Simulation summary

Task: estimate the HSE06 result for the Be–vacancy pair in diamond (C) (charge +1, spin 1/2, about Cs symmetry, nucleus: C with 4 C at 1.53 to 1.56 Å, 5.97 Å from the atom with the most spin, mean of 2 alike) (remark: may not be the lowest state of this charge).
Answer: isotropic ¹³C hyperfine coupling a 13.0 MHz, axial ¹³C hyperfine coupling b (A∥ = a + 2b) 2.41 MHz, net spin on the atom (in its Voronoi cell) 0.018 electrons, net s spin on the atom (in its PAW sphere) 0.002 electrons and net p spin on the atom (in its PAW sphere) 0.011 electrons

Task: estimate the r²SCAN on HSE06 geometries result for Ga on the Al site next to H in an interstitial position in AlN (charge 0, spin 1/2, about Cs symmetry, nucleus: N with 4 Al at 1.88 to 1.90 Å, 2.32 Å from the atom with the most spin) (remark: this charge is never the stable one; in a test radical the isotropic part was over 25% off the all-electron value).
Answer: isotropic ¹⁴N hyperfine coupling a 10.0 MHz and axial ¹⁴N hyperfine coupling b (A∥ = a + 2b) 3.28 MHz

Task: estimate the LAK with a full core hole on r²SCAN geometries result for an O atom (neighbours Ga at 1.86 Å (which has 4 O), Zn at 2.02 Å (4 O), Zn at 2.03 Å (4 O), Zn at 2.11 Å (4 O)) in amorphous InGaZnO_x (In/Ga/Zn molar ratio 1/3/6) (non-defective cell, melt-quench realization 8, spectrum broadened by 1 eV, photon energies calibrated using the experimental ZnO peak) (remark: not checked against measurements; a learned potential made the glass).
Answer: peak cross-section of the O K-edge absorption (1st of 3 peaks) 1.43 Mb, peak cross-section of the O K-edge absorption (2nd of 3 peaks) 1.17 Mb and peak cross-section of the O K-edge absorption (3rd of 3 peaks) 0.48 Mb

Task: estimate the r2SCAN result for Ca on the Zr site next to Hf on the Zr site in m-ZrO2 (net charge -2 e).
Answer: Bader charge of O (one atom 1.0 Å from the defect's centre) -1.35 e, Bader charge of O (one atom 2.2 Å from the defect's centre) -1.30 e, Bader charge of O (one atom 2.4 Å from the defect's centre) -1.29 e, Bader charge of O (one atom 2.5 Å from the defect's centre) -1.31 e, Bader charge of O (one atom 2.8 Å from the defect's centre) -1.36 e and Bader charge of O (one atom 2.9 Å from the defect's centre) -1.34 e

Q: What does r2SCAN give for polar orthorhombic (Pca21) Hf0.25Zr0.75O2 with Ti on 3.12% of the cation sites (stress-free, one quasi-random Zr24Hf7TiO64 cell, uniform polarization reversal with oxygen crossing the cation planes, through Pbcm) (remark: the same calculation in r2SCAN+rVV10 missed its lab check; real films switch at far lower fields)?
A: The intrinsic coercive field from the path's steepest slope (forward) is 14.7 MV/cm and the intrinsic coercive field from the path's steepest slope (backward) is 14.7 MV/cm.

Task: estimate the r²SCAN+rVV10 result for Ruddlesden-Popper Ca5Hf4O13 (stress-free, space group Cmc21, the ideal Ruddlesden-Popper cell's axes a ≤ b) (remark: not checked against measurements).
Answer: mean bond angle at the anions that join octahedra 146.5 degrees and largest deviation of a cell angle from 90° 1.7 degrees

Q: What does r2SCAN give for InAlP2 in the P-4m2 structure with 3.12% substitution of In by Zn (3.4×10²⁰ cm⁻³) (ordered alloy, neutral dopants in a periodic supercell, undoped r2SCAN lattice parameters, without SOC) (remark: not checked against measurements)?
A: The Fermi level below the valence band edge (undoped host with as many holes in rigid bands) is 0.151 eV and the density of states at the Fermi level (undoped host with as many holes in rigid bands) is 4.2e+21 per eV per cm³.

Task: estimate the HSE06 on r²SCAN geometries result for an In atom (neighbours O at 2.03, 2.04, 2.11, 2.24 and 2.44 Å; nearest metal In at 3.00 Å; 3.77 Å from the defect) at an O vacancy holding one H (charge 0; as H on metal; the missing O was bonded to 4 In; nearest metals In at 1.8 Å, In at 2.4 Å, In at 2.7 Å, In at 2.7 Å and Zn at 3.4 Å) in amorphous In-Zn oxide (In:Zn = 5:1) (remark: a learned potential made the glass; it may ionize in a larger cell; this form is never the stable one in HSE06).
Answer: net s spin on the atom (in its PAW sphere) 0.003 electrons, net p spin on the atom (in its PAW sphere) 0.006 electrons and net d spin on the atom (in its PAW sphere) 0.009 electrons

Q: What does r²SCAN+rVV10 on r²SCAN geometries give for an extra W atom in organosilicate glass (SiCOH) with one methyl group to each Si (charge +1, mean over cells) (remark: not checked against measurements; the glass is a bond-switching model; a saddle is unconfirmed; a lower path may be missing)?
A: The barrier to migrate 10 Å from its lowest site is 4.90 eV.

Task: estimate the ωB97M-V/C-PCM//B3LYP-D4 result for hydrolytic Ge–O scission in aqueous acid (H3O⁺) of the Ge(OH)3-OSiH3 cluster representing the oxide of SiGe (microsolvated by 2 extra waters, 1 mol/L etchant, associative route) (remark: this method missed its lab check; the change with temperature is unreliable; probably too high, as the hydronium must stay beside the bond).
Answer: log10 of the Eyring rate per bond in s⁻¹ (80 °C, 1 mol/L of etchant) 3.7 and log10 of the Eyring rate per bond in s⁻¹ (160 °C, 1 mol/L of etchant) 3.6

Task: estimate the rev-vdW-DF2 result for the transition state for N diffusion into Al/Ir-terminated IrAl(110) (the weakest-bound atom of a 5.9 N atoms/nm² adlayer (3 per cell), others kept on the surface, between its most stable site within 2.15 Å below the surface and that 2.15–4.3 Å deep) (remark: the layer reconstructs the surface, and other reconstructions may be lower).
Answer: vibrational frequency of N in the fixed host (lower of two modes across the path) 596 cm⁻¹ and vibrational frequency of N in the fixed host (higher of two modes across the path) 899 cm⁻¹

Q: What does r²SCAN+rVV10 give for V_O near the interface of amorphous HfO2 deposited on monolayer WS2 (z = 3.0 Å into a-HfO2 (z = 0 at interface 2), bonding neighbors: 4 Hf) (remark: one site in one model; one charge is only metastable; a nearby site is lower; a lower state of another sort isn't counted; a lower structure may be missing; the same calculation in HSE06 missed its lab check)?
A: The transition level above valence band of monolayer WS2 (+2/+1) is 1.86 eV.

Q: What does PBEsol ΔSCF on r²SCAN geometries give for an oxygen divacancy in bixbyite Y2O3 (charge 0, atom: O with 4 Y at 2.27 to 2.30 Å, 2.9 Å from the defect) (remark: such values missed their lab check)?
A: The core-level O 1s binding-energy shift (relative to the perfect crystal) is 0.00 eV.

Task: estimate the PBEsol on r²SCAN geometries result for vacancy-mediated migration of Ga in WC [P-6m2, hexagonal] (substituting for W, as a complex with a vacant W site) (remark: not checked against measurements).
Answer: solute-vacancy binding energy (positive if they attract) 0.66 eV

Task: estimate the RPBE result for an isolated In adatom at the A step of stepped Co(0001) (square microfacet) (remark: the same calculation in r2SCAN+rVV10 missed its lab check on metal adatoms).
Answer: adsorption energy at the step's foot, from the free atom (negative if bound) -2.842 eV

Q: What does rev-vdW-DF2 give for N2 on the (100) surface of rhodium (remark: this method missed its lab check on binding energies)?
A: The harmonic free energy of adsorption at 10 Pa (200 °C) is 0.46 eV, the harmonic free energy of adsorption at 10 Pa (300 °C) is 0.71 eV and the harmonic free energy of adsorption at 10 Pa (400 °C) is 0.96 eV.